Calculated properties

WC run on Al3 Ga1 N6 Sc2 (C2/m, #12) (remark: doubtful: it includes the strain energy of another functional's geometry) finished: energy relative to the composition-weighted average of ScAlN₂ and GaAlN₂ in their R-3m forms = 4.880 meV/atom